Computed values

Nb on Mg's site in MgAl2O4 spinel in Fd-3m was studied in r²SCAN, where its shortest Nb–O bond length, q = +1 equals 2.02 angstrom, its displacement of Nb from the lattice site in charge state +1 equals 0.01 angstrom, its shortest Nb–O bond length, q = 0 equals 2.00 angstrom, its displacement of Nb from the lattice site in charge state 0 equals 0.31 angstrom, its shortest Nb–O bond length, q = -2 equals 2.00 angstrom and its displacement of Nb from the lattice site in charge state -2 equals 0.43 angstrom.
A Nb dopant on a Be site (Nb_Be) in wurtzite beryllium oxide in No. 186 was studied in r²SCAN, where its shortest Nb–O bond length, q = -4 equals 2.08 angstrom and its displacement of Nb from the lattice site in charge state -4 equals 0.62 angstrom.